Calculated properties

Task: estimate the MACE-MPA-0 (machine-learned potential) result for cubic ordered Mg0.25Zn0.75O (space group P-43m).
Answer: ΔE_f -1.9 eV/atom

Q: What does PBEsol give for monoclinic CdCu2SeSiTe3 (space group Cm)?
A: The ΔE_f is -0.2 eV/atom.

Q: What does HSE06 give for rhombohedral VB3 (vanadium boride) (space group R-3m) (remark: doubtful: it includes the strain energy of another functional's geometry)?
A: The ΔE_f is -0.4 eV/atom.

Task: estimate the r2SCAN result for rhombohedral intermetallic Ta2TiNb3 (space group R-3m).
Answer: ΔE_f 0.1 eV/atom

Task: estimate the PET-MAD-S 1.6 (machine-learned potential) result for orthorhombic NbMo2Si6 (niobium molybdenum silicide) (space group C222).
Answer: ΔE_f -0.4 eV/atom

Q: What does r2SCAN give for monoclinic AgAlHg2S2Se2 (space group Cm)?
A: The ΔE_f is -0.5 eV/atom.

Task: estimate the HSE06 result for trigonal CsAu3Se2 (cesium gold selenide) (space group P-3m1).
Answer: ΔE_f -0.6 eV/atom

Q: What does r2SCAN give for trigonal ScGa4AlN6 (scandium gallium aluminum nitride) (space group P3m1)?
A: The ΔE_f is -1.0 eV/atom.

Q: What does PET-OMat-S (machine-learned potential) give for tetragonal CsNaHgTe2 (cesium sodium mercury telluride) (space group I-4m2)?
A: The ΔE_f is -0.7 eV/atom.

Task: estimate the MACE-MPA-0 (machine-learned potential) result for orthorhombic intermetallic NbIrCuPt (space group Pmmm).
Answer: ΔE_f -0.4 eV/atom

Q: What does r2SCAN give for trigonal AlIn3N3P (space group P3m1)?
A: The ΔE_f is -0.3 eV/atom.

Q: What does RPA@r2SCAN give for KYSSe (space group R3m)?
A: The ΔE_f is -2.2 eV/atom.

Task: estimate the HSE06+D3(BJ) result for hexagonal MoTaSe4 (molybdenum tantalum selenide) (space group P-6m2).
Answer: ΔE_f -0.8 eV/atom

Task: estimate the mBEEF result for rhombohedral Co3GeNiSi3 (space group R3) (remark: doubtful: it includes the strain energy of another functional's geometry).
Answer: ΔE_f -0.4 eV/atom

Task: estimate the PBEsol+D3(BJ) result for orthorhombic CdCu2O3 (cadmium copper oxide) (space group Pmmn) (remark: doubtful: it includes the strain energy of another functional's geometry).
Answer: ΔE_f -0.7 eV/atom

Task: estimate the r2SCAN result for orthorhombic intermetallic V6CuAg3 (space group Amm2).
Answer: ΔE_f 0.2 eV/atom

Task: estimate the SCAN result for cubic Ba2LaO6Sb (space group Fm-3m) (remark: doubtful: it includes the strain energy of another functional's geometry).
Answer: ΔE_f -2.9 eV/atom

Q: What does HSE06+D3(BJ) give for monoclinic HfPtSe2Te2 (space group Pm)?
A: The ΔE_f is -0.8 eV/atom.

Q: What does SCAN give for Sr2PdAgP2 (space group P-6m2) (remark: doubtful: it includes the strain energy of another functional's geometry)?
A: The ΔE_f is -1.0 eV/atom.

Task: estimate the revTPSS result for tetragonal BiIn2P (space group I-42d) (remark: doubtful: it includes the strain energy of another functional's geometry).
Answer: ΔE_f 0.0 eV/atom

Task: estimate the PBEsol result for tetragonal intermetallic NbAu (space group P4/mmm).
Answer: ΔE_f -0.2 eV/atom

Q: What does LDA give for tetragonal intermetallic NbIr4 (space group I4/m) (remark: doubtful: it includes the strain energy of another functional's geometry)?
A: The ΔE_f is -0.3 eV/atom.

Task: estimate the LDA result for trigonal GeSi9Sn2 (space group P3m1).
Answer: ΔE_f 0.1 eV/atom

Task: estimate the r2SCAN+D3(BJ) result for orthorhombic GeO5Sb2 (space group Cmc21) (remark: doubtful: it includes the strain energy of another functional's geometry).
Answer: ΔE_f -1.5 eV/atom

Task: estimate the AM05 result for Li2SnF6 (space group P-31m) (remark: doubtful: it includes the strain energy of another functional's geometry).
Answer: ΔE_f -2.7 eV/atom

Q: What does MACE-MPA-0 (machine-learned potential) give for tetragonal intermetallic AgCu2Ga (space group P4/mmm)?
A: The ΔE_f is 0.0 eV/atom.

Task: estimate the r2SCAN result for HfNbC2 (space group Pmmn).
Answer: ΔE_f -0.9 eV/atom

Q: What does r2SCAN give for CdZn3Se2Te2 (space group Pm)?
A: The ΔE_f is -0.7 eV/atom.

Q: What does r2SCAN+rVV10 give for cubic ordered Al0.25Ga0.75Sb (space group P-43m)?
A: The ΔE_f is -0.2 eV/atom.

Q: What does HSE06 give for orthorhombic Y2Si3 (yttrium silicide) (space group Imm2)?
A: The ΔE_f is -0.7 eV/atom.

Q: What does r2SCAN give for orthorhombic Al3As4B (space group Amm2)?
A: The ΔE_f is -0.3 eV/atom.

Q: What does r2SCAN give for triclinic CuNb2S6 (copper niobium sulfide) (space group P-1)?
A: The ΔE_f is -0.7 eV/atom.